Ba3RaPd2O6 (C2) by PBEsol -> average volume per atom 17.3 Å3/atom
CrB-type VB, -1.2% biaxial strain in the (100) plane by HSE06 -> D(E) averaged from about 0.2 eV below to about 0.2 eV above EF 0.204 states/eV per atom, ⟨vF⟩ 4.867 10⁵ m/s, strain energy Es 5.706 meV/atom, ⟨σ∥⟩ (tension positive) -8.921 GPa
Ga-In-Bi compound Ga3In2Bi5 (I-4m2), +2.4% biaxial strain in the (100) plane, other dimensions held by LDA -> D(E) averaged from about 0.2 eV below to about 0.2 eV above EF 0.121 states/eV per atom, strain energy Es 11.35 meV/atom, ⟨σ∥⟩ (tension positive) 2.136 GPa
body-centered cubic Nb, +1.5% uniaxial strain along [001] by PET-MAD-S 1.6 (machine-learned potential) -> strain energy Es 0.786 meV/atom, uniaxial stress (tension positive) 1.022 GPa
MgCd2S2Se (Imm2) by PET-OMAD-S (machine-learned potential) -> E_form -0.85 eV/atom
Zn4CdSSe4 (I-4m2) by r2SCAN (remark: without LO-TO splitting) -> maximum zone-center phonon frequency (no LO-TO splitting) 295 cm^-1
Ti-Pt compound Ti5Pt (Cmmm) by MACE-MPA-0 (machine-learned potential) -> lowest ω_opt(Γ) (< 0 if imaginary) 84.97 cm^-1
Be4Te3O (P-43m) by WC (remark: doubtful: it includes the strain energy of another functional's geometry) -> E_form -0.60 eV/atom
AuCs5O2Te (P4/mmm) by PBEsol -> E_form -1.07 eV/atom
magnesium beryllium cadmium telluride Mg3Be2CdTe6 (Cm) by optPBE-vdW -> average volume per atom 30.6 Å3/atom
Cs2O8IBr (I-4m2), +1% biaxial strain in the (001) plane by HSE06 -> calculated band-gap energy 4.64 eV
SrAlInSnO6 (R3), -1% biaxial strain in the (11-20) plane by HSE06 -> calculated minimum direct energy gap 4.625 eV
In5Al3As8 (Cm) by MACE-MPA-0 (machine-learned potential) (remark: without LO-TO splitting) -> maximum zone-center phonon frequency (no LO-TO splitting) 334 cm^-1
cobalt palladium silicide CoPdSi (F-43m) by PBEsol -> E_form -0.43 eV/atom
cesium potassium sodium telluride CsKNa2Te2 (P4mm), -1.2% biaxial strain in the (110) plane by r2SCAN (remark: without LO-TO splitting) -> maximum zone-center phonon frequency (no LO-TO splitting) 180 cm^-1
SiC (P-6m2), -2% uniaxial strain along [0001] by HSE06 -> calculated minimum direct energy gap 2.764 eV [observed: unstrained SiC (3C, F-43m): smallest direct gap = 5.8 eV (X5v-X1c critical point transition, assigned with band calculation, reflectivity)]
Ca3Cd2As4 (C2/m), on the lattice of Ca3Cd2P4 by HSE06 -> calculated band-gap energy 0.00 eV
Ca-Mg-Zn-Al compound CaMgZnAl (F-43m), at 3 GPa by LAK -> average volume per atom 20.3 Å3/atom
TaSc2Ru3 (P4/mmm), on the lattice of TaTi2Ru3 by HSE06 (remark: without LO-TO splitting) -> maximum zone-center phonon frequency (no LO-TO splitting) 376 cm^-1
scandium copper aluminum silicide Sc3CuAl3Si2 (P-62m) by optB88-vdW -> D(E) averaged from about 0.2 eV below to about 0.2 eV above EF 0.527 states/eV per atom
Ba-Mg-Au compound BaMg2Au2 (I4/mmm) by BEEF-vdW -> average volume per atom 26.5 Å3/atom
CaAg2In (P4/mmm) by HSE06 -> incompressibility 49 GPa
strontium tin oxide SrSnO3 (R-3c) by HSE06 -> calculated band-gap energy 3.52 eV [observed: SrSnO3 (perovskite, Pnma): optical gap = 4.06 eV]
Cd5S2Te3 (Imm2) by GW (G₀W₀@r2SCAN) -> calculated band-gap energy 1.29 eV